{"formula": "tetragonal CaMgGa3", "sg": "I-4m2, no. 119", "xc": "PBEsol", "D(E) averaged from about 0.2 eV below to about 0.2 eV above EF [states/eV per atom]": 0.241, "isotropic shear modulus μ (Hill approximation) [GPa]": 38.12, "polycrystalline Young's modulus (Hill) [GPa]": 92.52, "elastic tensor component C11 [GPa]": 93.83, "elastic tensor component C12 [GPa]": 39.44, "elastic tensor component C13 [GPa]": 24.11}
{"formula": "monoclinic La4PAsBiSb", "sg": "P2/m, no. 10", "xc": "r²SCAN+SOC", "D(E) averaged from about 0.2 eV below to about 0.2 eV above EF [states/eV per atom]": 0.118}
{"formula": "cubic Mg3ZrCu4", "sg": "Im-3m, no. 229", "xc": "PBEsol", "D(E) averaged from about 0.2 eV below to about 0.2 eV above EF [states/eV per atom]": 0.828, "isotropic shear modulus μ (Hill approximation) [GPa]": 33.20, "polycrystalline Young's modulus (Hill) [GPa]": 88.57, "elastic tensor component C11 [GPa]": 116.5, "elastic tensor component C12 [GPa]": 75.15, "elastic tensor component C44 [GPa]": 45.59}
{"formula": "orthorhombic Ti3NbCN3", "sg": "Pmm2, no. 25", "case": "constrained to the Ti3VCN3 lattice", "xc": "r2SCAN", "D(E) averaged from about 0.2 eV below to about 0.2 eV above EF [states/eV per atom]": 0.351}